DFT results

| Formula | Case | Method | Remark | XPS chemical shift of Zn 2p3/2 from the substrate component [eV] |
|---|---|---|---|---|
| ZnO(0001) (wurtzite, hydroxylated, 5.6 bridging OH/nm²) | surface Zn atom (bonded to 4 O, and to O of the adsorbate; 1.1 Å below the adsorbate-free surface's top heavy atom) beside adsorbed atomic O, coverage 0.92 per nm² | HSE06 ΔSCF on r²SCAN+rVV10 geometries | the slab has an unscreened polarization field; the slab's own field lowers the top's lines by roughly 0.2 eV against the substrate's; a bond of the surface opens | 0.35 |